Calculated properties

With DFT-r2SCAN, we obtain for Zr12AuIn3 (P4/mmm) an average volume per atom of 21.9 Å^3/atom.
With r2SCAN+rVV10, we obtain for C₇H₁₀AgClN₂O₄ (P-1) an electron band mass of 8.70 mₑ.
With DFT-r2SCAN, we obtain for the Mg-Rh-Sn compound Mg₃Rh₄Sn (R-3m) a N(E_F) including spin-orbit coupling of 0.32 per eV per atom.
With DFT-r2SCAN, we obtain for YAuSnS3 (Pnma) a heat of formation of -1.18 eV/atom.